Relaxed structures from a DFT study of Ir(CH2CHCH2)3 adsorbed on Ir(111) precovered with 5.6 CO per nm²

They can include metastable forms and reference structures, such as a clean host or a free molecule. Learned potentials proposed many of the starting structures, and made any amorphous part.

A slab (C18H15Ir151O9), relaxed in rev-vdW-DF2 with the first 100 atoms held:
193
Lattice="13.643 0 0 -6.8215 11.8152 0 0 0 32.5" pbc="T T F"
Ir 1.364 0.788 6
Ir 4.093 0.788 6
Ir 6.821 0.788 6
Ir 9.55 0.788 6
Ir 12.279 0.788 6
Ir 0 3.151 6
Ir 2.729 3.151 6
Ir 5.457 3.151 6
Ir 8.186 3.151 6
Ir 10.914 3.151 6
Ir -1.364 5.514 6
Ir 1.364 5.514 6
Ir 4.093 5.514 6
Ir 6.822 5.514 6
Ir 9.55 5.514 6
Ir -2.729 7.877 6
Ir 0 7.877 6
Ir 2.729 7.877 6
Ir 5.457 7.877 6
Ir 8.186 7.877 6
Ir -4.093 10.24 6
Ir -1.364 10.24 6
Ir 1.364 10.24 6
Ir 4.093 10.24 6
Ir 6.822 10.24 6
Ir 0 0 8.228
Ir 2.729 0 8.228
Ir 5.457 0 8.228
Ir 8.186 0 8.228
Ir 10.914 0 8.228
Ir -1.364 2.363 8.228
Ir 1.364 2.363 8.228
Ir 4.093 2.363 8.228
Ir 6.822 2.363 8.228
Ir 9.55 2.363 8.228
Ir -2.729 4.726 8.228
Ir 0 4.726 8.228
Ir 2.729 4.726 8.228
Ir 5.457 4.726 8.228
Ir 8.186 4.726 8.228
Ir -4.093 7.089 8.228
Ir -1.364 7.089 8.228
Ir 1.364 7.089 8.228
Ir 4.093 7.089 8.228
Ir 6.821 7.089 8.228
Ir -5.457 9.452 8.228
Ir -2.729 9.452 8.228
Ir 0 9.452 8.228
Ir 2.729 9.452 8.228
Ir 5.457 9.452 8.228
Ir 0 1.575 10.456
Ir 2.729 1.575 10.456
Ir 5.457 1.575 10.456
Ir 8.186 1.575 10.456
Ir 10.914 1.575 10.456
Ir -1.364 3.938 10.456
Ir 1.364 3.938 10.456
Ir 4.093 3.938 10.456
Ir 6.822 3.938 10.456
Ir 9.55 3.938 10.456
Ir -2.729 6.301 10.456
Ir 0 6.301 10.456
Ir 2.729 6.301 10.456
Ir 5.457 6.301 10.456
Ir 8.186 6.301 10.456
Ir -4.093 8.665 10.456
Ir -1.364 8.665 10.456
Ir 1.364 8.665 10.456
Ir 4.093 8.665 10.456
Ir 6.821 8.665 10.456
Ir -5.457 11.027 10.456
Ir -2.729 11.027 10.456
Ir 0 11.027 10.456
Ir 2.729 11.027 10.456
Ir 5.457 11.027 10.456
Ir 1.364 0.788 12.684
Ir 4.093 0.788 12.684
Ir 6.821 0.788 12.684
Ir 9.55 0.788 12.684
Ir 12.279 0.788 12.684
Ir 0 3.151 12.684
Ir 2.729 3.151 12.684
Ir 5.457 3.151 12.684
Ir 8.186 3.151 12.684
Ir 10.914 3.151 12.684
Ir -1.364 5.514 12.684
Ir 1.364 5.514 12.684
Ir 4.093 5.514 12.684
Ir 6.822 5.514 12.684
Ir 9.55 5.514 12.684
Ir -2.729 7.877 12.684
Ir 0 7.877 12.684
Ir 2.729 7.877 12.684
Ir 5.457 7.877 12.684
Ir 8.186 7.877 12.684
Ir -4.093 10.24 12.684
Ir -1.364 10.24 12.684
Ir 1.364 10.24 12.684
Ir 4.093 10.24 12.684
Ir 6.822 10.24 12.684
Ir 2.717 0.013 14.905
Ir 10.932 0.006 14.931
Ir 13.627 0.009 14.931
Ir 1.371 2.346 14.913
Ir 12.267 2.345 14.923
Ir 4.083 2.358 14.887
Ir 6.824 2.372 14.888
Ir 9.553 2.368 14.901
Ir -2.734 4.736 14.903
Ir -0.007 4.718 14.881
Ir 2.728 4.732 14.901
Ir 5.48 4.719 14.899
Ir 8.178 4.729 14.921
Ir -1.375 7.092 14.891
Ir 1.373 7.101 14.912
Ir 4.093 7.085 14.889
Ir 6.843 7.084 14.902
Ir -2.734 9.442 14.894
Ir -5.451 9.451 14.905
Ir 0.002 9.465 14.922
Ir 2.723 9.455 14.896
Ir 5.455 9.455 14.907
Ir -1.358 11.807 14.888
Ir 1.357 11.803 14.9
Ir -4.083 7.095 14.955
Ir 5.456 1.573 17.028
Ir 8.173 1.575 17.042
Ir 4.09 3.944 17.042
Ir 1.363 3.957 17.046
Ir 0.003 6.288 17.043
Ir -2.725 11.033 17.041
Ir 9.551 3.929 17.054
Ir -1.355 3.955 17.053
Ir 2.723 6.268 17.142
Ir 5.445 6.305 17.051
Ir 4.1 8.642 17.058
Ir -1.35 8.664 17.055
Ir 6.807 8.655 17.053
Ir -5.452 11.025 17.058
Ir 2.708 11.018 17.056
Ir 1.365 8.663 17.159
Ir 0.005 1.596 17.278
Ir 2.763 1.579 17.308
Ir 10.863 1.593 17.299
Ir 6.789 3.909 17.322
Ir -2.679 6.283 17.311
Ir 8.157 6.302 17.279
Ir -4.086 8.722 17.306
Ir -0.008 11.036 17.311
Ir 5.451 10.984 17.314
C 3.045 1.618 19.126
C 10.584 1.676 19.119
C 0.023 1.782 19.109
C 6.621 3.711 19.14
C -2.353 6.215 19.12
C 8.2 6.301 19.116
C -4.021 9.012 19.125
C 5.424 10.74 19.131
C -0.158 11.172 19.135
H 3.686 8.126 19.322
C 1.549 8.547 19.312
C 2.582 6.22 19.369
C 2.694 7.663 19.55
H 3.438 5.564 19.578
H 1.609 5.768 19.586
H 0.593 8.162 19.693
H 1.741 9.563 19.676
O 3.239 1.663 20.27
O 10.395 1.722 20.262
O 0.031 1.911 20.262
O 6.484 3.595 20.288
O -2.115 6.191 20.258
O 8.254 6.296 20.275
H 5.63 6.453 20.259
O -3.973 9.199 20.269
O 5.391 10.566 20.282
O -0.256 11.25 20.29
H 5.535 8.143 21.003
C 5.3 7.074 21.094
H 0.447 6.624 21.366
Ir 3.207 7.048 21.633
H 1.129 8.948 22.081
C 1.154 6.782 22.182
H 1.858 4.715 22.259
C 5.135 6.502 22.385
H 5.302 5.437 22.561
C 1.533 8.078 22.604
C 1.957 5.708 22.707
C 4.46 7.334 23.34
H 4.693 8.404 23.378
H 1.852 8.257 23.633
H 2.225 5.706 23.768
H 4.164 6.899 24.298

A slab (C18H15Ir151O9), relaxed in rev-vdW-DF2 with the first 100 atoms held:
193
Lattice="13.643 0 0 -6.8215 11.8152 0 0 0 32.5" pbc="T T F"
Ir 1.364 0.788 6
Ir 4.093 0.788 6
Ir 6.821 0.788 6
Ir 9.55 0.788 6
Ir 12.279 0.788 6
Ir 0 3.151 6
Ir 2.729 3.151 6
Ir 5.457 3.151 6
Ir 8.186 3.151 6
Ir 10.914 3.151 6
Ir -1.364 5.514 6
Ir 1.364 5.514 6
Ir 4.093 5.514 6
Ir 6.822 5.514 6
Ir 9.55 5.514 6
Ir -2.729 7.877 6
Ir 0 7.877 6
Ir 2.729 7.877 6
Ir 5.457 7.877 6
Ir 8.186 7.877 6
Ir -4.093 10.24 6
Ir -1.364 10.24 6
Ir 1.364 10.24 6
Ir 4.093 10.24 6
Ir 6.822 10.24 6
Ir 0 0 8.228
Ir 2.729 0 8.228
Ir 5.457 0 8.228
Ir 8.186 0 8.228
Ir 10.914 0 8.228
Ir -1.364 2.363 8.228
Ir 1.364 2.363 8.228
Ir 4.093 2.363 8.228
Ir 6.822 2.363 8.228
Ir 9.55 2.363 8.228
Ir -2.729 4.726 8.228
Ir 0 4.726 8.228
Ir 2.729 4.726 8.228
Ir 5.457 4.726 8.228
Ir 8.186 4.726 8.228
Ir -4.093 7.089 8.228
Ir -1.364 7.089 8.228
Ir 1.364 7.089 8.228
Ir 4.093 7.089 8.228
Ir 6.821 7.089 8.228
Ir -5.457 9.452 8.228
Ir -2.729 9.452 8.228
Ir 0 9.452 8.228
Ir 2.729 9.452 8.228
Ir 5.457 9.452 8.228
Ir 0 1.575 10.456
Ir 2.729 1.575 10.456
Ir 5.457 1.575 10.456
Ir 8.186 1.575 10.456
Ir 10.914 1.575 10.456
Ir -1.364 3.938 10.456
Ir 1.364 3.938 10.456
Ir 4.093 3.938 10.456
Ir 6.822 3.938 10.456
Ir 9.55 3.938 10.456
Ir -2.729 6.301 10.456
Ir 0 6.301 10.456
Ir 2.729 6.301 10.456
Ir 5.457 6.301 10.456
Ir 8.186 6.301 10.456
Ir -4.093 8.665 10.456
Ir -1.364 8.665 10.456
Ir 1.364 8.665 10.456
Ir 4.093 8.665 10.456
Ir 6.821 8.665 10.456
Ir -5.457 11.027 10.456
Ir -2.729 11.027 10.456
Ir 0 11.027 10.456
Ir 2.729 11.027 10.456
Ir 5.457 11.027 10.456
Ir 1.364 0.788 12.684
Ir 4.093 0.788 12.684
Ir 6.821 0.788 12.684
Ir 9.55 0.788 12.684
Ir 12.279 0.788 12.684
Ir 0 3.151 12.684
Ir 2.729 3.151 12.684
Ir 5.457 3.151 12.684
Ir 8.186 3.151 12.684
Ir 10.914 3.151 12.684
Ir -1.364 5.514 12.684
Ir 1.364 5.514 12.684
Ir 4.093 5.514 12.684
Ir 6.822 5.514 12.684
Ir 9.55 5.514 12.684
Ir -2.729 7.877 12.684
Ir 0 7.877 12.684
Ir 2.729 7.877 12.684
Ir 5.457 7.877 12.684
Ir 8.186 7.877 12.684
Ir -4.093 10.24 12.684
Ir -1.364 10.24 12.684
Ir 1.364 10.24 12.684
Ir 4.093 10.24 12.684
Ir 6.822 10.24 12.684
Ir 2.744 0.007 14.938
Ir 5.441 0.006 14.928
Ir 8.176 0.008 14.904
Ir 4.093 2.346 14.929
Ir 1.377 2.356 14.895
Ir 9.53 2.355 14.894
Ir 12.278 2.357 14.877
Ir -2.734 4.734 14.897
Ir 0.006 4.732 14.882
Ir 2.738 4.728 14.897
Ir 5.46 4.712 14.908
Ir 8.174 4.714 14.892
Ir -4.087 7.085 14.894
Ir -1.369 7.085 14.903
Ir 1.381 7.099 14.929
Ir 4.08 7.087 14.903
Ir 6.817 7.097 14.894
Ir 2.722 9.442 14.905
Ir -2.728 9.463 14.89
Ir 0.004 9.455 14.901
Ir 5.468 9.455 14.93
Ir 8.168 9.455 14.902
Ir 4.095 11.807 14.896
Ir 6.818 11.799 14.902
Ir 6.83 2.367 14.958
Ir -0.028 1.602 17.049
Ir 10.94 1.611 17.045
Ir 5.45 6.31 17.049
Ir 8.204 6.308 17.037
Ir -4.09 8.646 17.037
Ir -1.373 8.646 17.045
Ir 2.729 11.018 17.046
Ir -1.362 3.941 17.053
Ir 1.333 3.949 17.051
Ir 9.579 3.949 17.052
Ir 4.082 3.954 17.056
Ir -0.02 6.28 17.06
Ir 4.092 8.664 17.065
Ir -5.474 11.022 17.064
Ir 0.01 11.013 17.055
Ir -2.721 6.296 17.197
Ir 2.674 1.597 17.302
Ir 5.448 1.575 17.26
Ir 8.239 1.557 17.298
Ir 6.834 3.999 17.304
Ir 2.737 6.283 17.31
Ir 6.831 8.649 17.314
Ir 1.353 8.687 17.312
Ir -2.746 10.976 17.312
Ir 5.445 11.057 17.311
C 8.52 1.44 19.113
C 5.454 1.581 19.104
C 2.368 1.704 19.116
C 6.951 4.286 19.117
C 2.86 6.135 19.137
C 6.984 8.482 19.137
C 1.248 8.859 19.136
C -2.772 10.629 19.117
C 5.354 11.219 19.141
C -2.854 6.404 19.357
H 10.529 5.318 19.544
H -3.717 7.038 19.593
H -0.309 5.16 19.686
H 11.038 3.225 19.903
C -1.653 6.833 20.091
O 8.707 1.38 20.258
O 5.456 1.586 20.262
O 2.154 1.774 20.255
O 7.054 4.474 20.259
C -0.537 6.008 20.336
O 2.929 6.04 20.292
O 7.1 8.369 20.287
O 1.165 8.967 20.29
O -2.794 10.375 20.252
O 5.296 11.334 20.293
H -1.628 7.878 20.419
H -0.898 2.994 20.556
C 11.72 3.311 20.759
H 0.311 6.425 20.882
H 9.16 3.808 21.629
Ir -2.282 5.362 21.578
C 11.22 3.239 22.078
H -3.845 7.74 22.067
C 9.973 3.861 22.359
C -3.422 6.926 22.661
H -1.402 7.779 22.664
H 11.881 2.927 22.89
C -2.045 6.956 22.985
H 9.514 6.394 23.297
H 9.649 3.93 23.4
C -1.477 5.733 23.499
H -0.39 5.671 23.594
H -2.031 5.168 24.255

A slab (C18H15Ir151O9), relaxed in rev-vdW-DF2 with the first 100 atoms held:
193
Lattice="13.643 0 0 -6.8215 11.8152 0 0 0 32.5" pbc="T T F"
Ir 1.364 0.788 6
Ir 4.093 0.788 6
Ir 6.821 0.788 6
Ir 9.55 0.788 6
Ir 12.279 0.788 6
Ir 0 3.151 6
Ir 2.729 3.151 6
Ir 5.457 3.151 6
Ir 8.186 3.151 6
Ir 10.914 3.151 6
Ir -1.364 5.514 6
Ir 1.364 5.514 6
Ir 4.093 5.514 6
Ir 6.822 5.514 6
Ir 9.55 5.514 6
Ir -2.729 7.877 6
Ir 0 7.877 6
Ir 2.729 7.877 6
Ir 5.457 7.877 6
Ir 8.186 7.877 6
Ir -4.093 10.24 6
Ir -1.364 10.24 6
Ir 1.364 10.24 6
Ir 4.093 10.24 6
Ir 6.822 10.24 6
Ir 0 0 8.228
Ir 2.729 0 8.228
Ir 5.457 0 8.228
Ir 8.186 0 8.228
Ir 10.914 0 8.228
Ir -1.364 2.363 8.228
Ir 1.364 2.363 8.228
Ir 4.093 2.363 8.228
Ir 6.822 2.363 8.228
Ir 9.55 2.363 8.228
Ir -2.729 4.726 8.228
Ir 0 4.726 8.228
Ir 2.729 4.726 8.228
Ir 5.457 4.726 8.228
Ir 8.186 4.726 8.228
Ir -4.093 7.089 8.228
Ir -1.364 7.089 8.228
Ir 1.364 7.089 8.228
Ir 4.093 7.089 8.228
Ir 6.821 7.089 8.228
Ir -5.457 9.452 8.228
Ir -2.729 9.452 8.228
Ir 0 9.452 8.228
Ir 2.729 9.452 8.228
Ir 5.457 9.452 8.228
Ir 0 1.575 10.456
Ir 2.729 1.575 10.456
Ir 5.457 1.575 10.456
Ir 8.186 1.575 10.456
Ir 10.914 1.575 10.456
Ir -1.364 3.938 10.456
Ir 1.364 3.938 10.456
Ir 4.093 3.938 10.456
Ir 6.822 3.938 10.456
Ir 9.55 3.938 10.456
Ir -2.729 6.301 10.456
Ir 0 6.301 10.456
Ir 2.729 6.301 10.456
Ir 5.457 6.301 10.456
Ir 8.186 6.301 10.456
Ir -4.093 8.665 10.456
Ir -1.364 8.665 10.456
Ir 1.364 8.665 10.456
Ir 4.093 8.665 10.456
Ir 6.821 8.665 10.456
Ir -5.457 11.027 10.456
Ir -2.729 11.027 10.456
Ir 0 11.027 10.456
Ir 2.729 11.027 10.456
Ir 5.457 11.027 10.456
Ir 1.364 0.788 12.684
Ir 4.093 0.788 12.684
Ir 6.821 0.788 12.684
Ir 9.55 0.788 12.684
Ir 12.279 0.788 12.684
Ir 0 3.151 12.684
Ir 2.729 3.151 12.684
Ir 5.457 3.151 12.684
Ir 8.186 3.151 12.684
Ir 10.914 3.151 12.684
Ir -1.364 5.514 12.684
Ir 1.364 5.514 12.684
Ir 4.093 5.514 12.684
Ir 6.822 5.514 12.684
Ir 9.55 5.514 12.684
Ir -2.729 7.877 12.684
Ir 0 7.877 12.684
Ir 2.729 7.877 12.684
Ir 5.457 7.877 12.684
Ir 8.186 7.877 12.684
Ir -4.093 10.24 12.684
Ir -1.364 10.24 12.684
Ir 1.364 10.24 12.684
Ir 4.093 10.24 12.684
Ir 6.822 10.24 12.684
Ir 2.744 0.007 14.938
Ir 5.441 0.006 14.928
Ir 8.176 0.009 14.904
Ir 4.093 2.346 14.929
Ir 1.377 2.356 14.895
Ir 9.53 2.356 14.894
Ir 12.278 2.357 14.878
Ir -2.734 4.735 14.897
Ir 0.006 4.732 14.882
Ir 2.738 4.728 14.897
Ir 5.461 4.712 14.908
Ir 8.174 4.714 14.893
Ir -4.087 7.086 14.894
Ir -1.368 7.085 14.903
Ir 1.382 7.099 14.929
Ir 4.08 7.088 14.902
Ir 6.817 7.097 14.894
Ir 2.722 9.443 14.905
Ir -2.727 9.463 14.89
Ir 0.005 9.456 14.901
Ir 5.468 9.456 14.93
Ir 8.168 9.455 14.902
Ir 4.095 11.807 14.897
Ir 6.818 11.799 14.903
Ir 6.83 2.367 14.959
Ir -0.029 1.603 17.049
Ir 10.94 1.611 17.046
Ir 5.451 6.311 17.049
Ir 8.205 6.309 17.037
Ir -4.09 8.647 17.037
Ir -1.372 8.648 17.044
Ir 2.729 11.018 17.047
Ir -1.363 3.941 17.054
Ir 1.333 3.949 17.051
Ir 4.082 3.954 17.056
Ir 9.58 3.95 17.053
Ir -0.019 6.28 17.06
Ir 4.092 8.665 17.065
Ir -5.474 11.022 17.064
Ir 0.01 11.014 17.055
Ir -2.721 6.298 17.194
Ir 2.673 1.597 17.302
Ir 5.448 1.575 17.26
Ir 8.239 1.558 17.299
Ir 6.834 4 17.304
Ir 2.738 6.283 17.31
Ir 6.832 8.649 17.314
Ir 1.353 8.687 17.312
Ir -2.746 10.976 17.312
Ir 5.445 11.058 17.311
C 8.519 1.452 19.115
C 5.454 1.581 19.104
C 2.37 1.704 19.116
C 6.946 4.289 19.117
C 2.867 6.134 19.136
C 6.984 8.482 19.137
C 1.249 8.854 19.136
C -2.77 10.628 19.117
C 5.354 11.22 19.14
C -2.839 6.428 19.355
H 10.511 5.355 19.557
H -3.678 7.095 19.588
H -0.334 5.102 19.687
H 10.933 3.268 19.966
C -1.615 6.83 20.065
O 8.705 1.403 20.26
O 5.457 1.585 20.262
O 2.157 1.772 20.255
O 7.046 4.479 20.259
C -0.525 5.973 20.317
O 2.941 6.037 20.291
O 7.1 8.369 20.287
O 1.166 8.957 20.291
O -2.791 10.373 20.252
O 5.295 11.335 20.293
H -1.55 7.88 20.368
H -1.005 2.981 20.597
C 11.631 3.343 20.809
H 0.343 6.374 20.845
Ir -2.276 5.419 21.595
H 9.107 3.957 21.712
C 11.151 3.314 22.138
H -3.734 7.87 22.054
C 9.933 3.99 22.428
H -1.283 7.823 22.61
C -3.335 7.053 22.66
H 11.814 2.991 22.945
C -1.953 7.034 22.96
H 9.591 6.562 23.318
H 9.631 4.092 23.473
C -1.426 5.801 23.494
H -0.341 5.698 23.572
H -1.99 5.277 24.272

A slab (C18H15Ir151O9), relaxed in rev-vdW-DF2 with the first 100 atoms held:
193
Lattice="13.643 0 0 -6.8215 11.8152 0 0 0 32.5" pbc="T T F"
Ir 1.364 0.788 6
Ir 4.093 0.788 6
Ir 6.821 0.788 6
Ir 9.55 0.788 6
Ir 12.279 0.788 6
Ir 0 3.151 6
Ir 2.729 3.151 6
Ir 5.457 3.151 6
Ir 8.186 3.151 6
Ir 10.914 3.151 6
Ir -1.364 5.514 6
Ir 1.364 5.514 6
Ir 4.093 5.514 6
Ir 6.822 5.514 6
Ir 9.55 5.514 6
Ir -2.729 7.877 6
Ir 0 7.877 6
Ir 2.729 7.877 6
Ir 5.457 7.877 6
Ir 8.186 7.877 6
Ir -4.093 10.24 6
Ir -1.364 10.24 6
Ir 1.364 10.24 6
Ir 4.093 10.24 6
Ir 6.822 10.24 6
Ir 0 0 8.228
Ir 2.729 0 8.228
Ir 5.457 0 8.228
Ir 8.186 0 8.228
Ir 10.914 0 8.228
Ir -1.364 2.363 8.228
Ir 1.364 2.363 8.228
Ir 4.093 2.363 8.228
Ir 6.822 2.363 8.228
Ir 9.55 2.363 8.228
Ir -2.729 4.726 8.228
Ir 0 4.726 8.228
Ir 2.729 4.726 8.228
Ir 5.457 4.726 8.228
Ir 8.186 4.726 8.228
Ir -4.093 7.089 8.228
Ir -1.364 7.089 8.228
Ir 1.364 7.089 8.228
Ir 4.093 7.089 8.228
Ir 6.821 7.089 8.228
Ir -5.457 9.452 8.228
Ir -2.729 9.452 8.228
Ir 0 9.452 8.228
Ir 2.729 9.452 8.228
Ir 5.457 9.452 8.228
Ir 0 1.575 10.456
Ir 2.729 1.575 10.456
Ir 5.457 1.575 10.456
Ir 8.186 1.575 10.456
Ir 10.914 1.575 10.456
Ir -1.364 3.938 10.456
Ir 1.364 3.938 10.456
Ir 4.093 3.938 10.456
Ir 6.822 3.938 10.456
Ir 9.55 3.938 10.456
Ir -2.729 6.301 10.456
Ir 0 6.301 10.456
Ir 2.729 6.301 10.456
Ir 5.457 6.301 10.456
Ir 8.186 6.301 10.456
Ir -4.093 8.665 10.456
Ir -1.364 8.665 10.456
Ir 1.364 8.665 10.456
Ir 4.093 8.665 10.456
Ir 6.821 8.665 10.456
Ir -5.457 11.027 10.456
Ir -2.729 11.027 10.456
Ir 0 11.027 10.456
Ir 2.729 11.027 10.456
Ir 5.457 11.027 10.456
Ir 1.364 0.788 12.684
Ir 4.093 0.788 12.684
Ir 6.821 0.788 12.684
Ir 9.55 0.788 12.684
Ir 12.279 0.788 12.684
Ir 0 3.151 12.684
Ir 2.729 3.151 12.684
Ir 5.457 3.151 12.684
Ir 8.186 3.151 12.684
Ir 10.914 3.151 12.684
Ir -1.364 5.514 12.684
Ir 1.364 5.514 12.684
Ir 4.093 5.514 12.684
Ir 6.822 5.514 12.684
Ir 9.55 5.514 12.684
Ir -2.729 7.877 12.684
Ir 0 7.877 12.684
Ir 2.729 7.877 12.684
Ir 5.457 7.877 12.684
Ir 8.186 7.877 12.684
Ir -4.093 10.24 12.684
Ir -1.364 10.24 12.684
Ir 1.364 10.24 12.684
Ir 4.093 10.24 12.684
Ir 6.822 10.24 12.684
Ir 2.742 0.009 14.931
Ir 5.441 0.009 14.928
Ir 8.179 0.012 14.908
Ir 4.096 2.346 14.929
Ir 1.378 2.355 14.891
Ir 9.532 2.354 14.893
Ir 12.275 2.357 14.879
Ir 0.003 4.73 14.874
Ir 2.741 4.727 14.894
Ir 5.461 4.72 14.913
Ir 8.173 4.715 14.891
Ir 10.906 4.734 14.897
Ir -4.09 7.086 14.896
Ir -1.378 7.085 14.899
Ir 1.39 7.081 14.908
Ir 4.086 7.092 14.921
Ir 6.81 7.102 14.897
Ir 2.744 9.445 14.9
Ir -2.73 9.463 14.889
Ir 0 9.458 14.898
Ir 8.172 9.456 14.901
Ir 4.099 11.803 14.9
Ir 6.823 11.801 14.895
Ir 6.829 2.368 14.956
Ir 5.465 9.454 14.96
Ir -0.023 1.609 17.042
Ir 10.935 1.612 17.046
Ir 1.326 3.945 17.042
Ir 9.581 3.948 17.048
Ir 8.2 6.307 17.034
Ir -4.083 8.652 17.04
Ir -1.361 3.945 17.054
Ir 4.084 3.956 17.059
Ir -0.023 6.292 17.053
Ir 5.452 6.294 17.057
Ir -1.35 8.649 17.054
Ir 1.332 8.672 17.061
Ir -5.463 11.024 17.059
Ir 0.017 10.984 17.069
Ir 2.705 11.016 17.05
Ir -2.721 6.297 17.204
Ir 2.678 1.601 17.298
Ir 5.449 1.579 17.26
Ir 8.238 1.553 17.297
Ir 6.834 3.999 17.304
Ir 2.691 6.271 17.32
Ir 6.859 8.645 17.309
Ir 4.058 8.668 17.279
Ir -2.738 10.979 17.308
Ir 5.46 11.087 17.303
C 8.532 1.456 19.11
C 5.472 1.6 19.104
C 2.386 1.724 19.113
C 6.98 4.291 19.116
C 2.612 6.004 19.134
C 7.126 8.506 19.124
C 3.942 8.731 19.116
C -2.804 10.719 19.124
C 5.524 11.384 19.122
C -2.986 6.301 19.344
H -2.725 5.201 19.517
H 9.589 6.446 19.548
H -1.253 3.601 19.714
H -0.195 6.388 19.726
C -2.161 7.195 20.173
O 8.73 1.409 20.254
O 5.485 1.618 20.262
O 2.186 1.808 20.253
O 7.107 4.489 20.254
O 2.533 5.816 20.279
O 7.314 8.411 20.267
O 3.873 8.775 20.272
O -2.858 10.544 20.273
O 5.571 11.583 20.263
C -0.798 6.966 20.431
H 0.319 4.149 20.51
C -0.742 3.926 20.634
H -2.646 8.092 20.566
H -0.242 7.681 21.044
H 10.374 3.072 21.283
Ir -2.076 5.48 21.517
C -1.218 3.503 21.894
H 9.04 6.787 22.032
C 11.018 3.437 22.088
C 9.776 6.215 22.603
H -0.535 3.463 22.746
H -2.498 7.911 22.821
C -2.684 6.857 23.038
H 10.637 3.252 23.095
H 9.382 5.354 23.143
C -1.623 6.006 23.52
H -0.645 6.457 23.703
H -1.873 5.177 24.189
